Computed values

| Crystal | Symmetry | Case | Theory | Remark | Result |
|---|---|---|---|---|---|
| NaTiNBr | R3m | - | GGA-PBE | doubtful | electronic density of states near the Fermi level (within about 0.2 eV) 0.315 states/eV per atom; spin polarization near the Fermi level 54.88 % |
| Ge3Si | P3m1, #156 | [1-100]–[0001] shear strain: +3.6% | GFN1-xTB (tight binding) | - | energy relative to the unstrained structure 2.690 meV per atom; shear stress τ 1.005 GPa |
| Nb2Zr3C5 | I4/mmm, #139 | - | PET-MAD-S 1.6 (machine-learned potential) | - | formation energy from the elements -0.90 eV/atom |
| YAlN2 | P3m1 | - | GGA-PBE | without LO-TO splitting | highest phonon wavenumber at q = 0 (without LO–TO splitting) 740 cm⁻¹ |